B4 ZnO(10-10), 8.4 Å thin film by rigid-ion Morse (force field) => surface energy γ 1.22 J m-2
Pd3Ag(100) (#139), 5.8 Å thin film by EAM (force field) => surface energy γ 1.43 J m-2
wurtzite ZnTe(11-20) (#186), 6.5 Å thin film by DFT (LDA) (remark: doubtful: it includes the strain energy of another functional's geometry) => surface energy γ 0.41 J m-2 [measured: ZnTe (F-43m): surface energy 0.56 J/m² ((110) face, fracture energy, fracture experiments)]
TiCu2 (Cmcm), (001) surface, 8.7 Å film by DFT (LDA) => surface energy γ 1.99 J m-2
Si2GeN4 (P21/m), (010) surface, 6.0 Å film by PBE+D3 (remark: doubtful: it includes the strain energy of another functional's geometry) => surface energy γ 2.51 J m-2
ZrO2 (Pca21), (010) surface, 5.1 Å film by DFT-PBEsol => surface energy γ 1.60 J m-2 [measured: ZrO2 (amorphous): mean surface energy 0.7 J/m² (surface enthalpy, derived from calorimetric data)]
orthorhombic SrCuO2(001), 8.0 Å thin film by WC (remark: doubtful: it includes the strain energy of another functional's geometry) => surface energy γ 1.00 J m-2
AgCuS2(010) (#14), 9.5 Å thin film by DFT-PBE => surface energy γ 0.76 J m-2
Be2YNbSi2(11-20) (#164), 3.7 Å thin film by PET-OMat-S (machine-learned potential) => surface energy γ 1.88 J m-2
HfPtSi (Pnma), (010) surface, 5.8 Å film by DFT-PBEsol => surface energy γ 2.53 J m-2
Mg2Zn(001) (#12), 7.1 Å thin film by MACE-MPA-0 (machine-learned potential) => surface energy γ 0.69 J m-2
MgZn2S2Se(11-20) (#156), 3.9 Å thin film by PET-OMAD-S+D3(BJ) (machine-learned potential) => surface energy γ 0.62 J m-2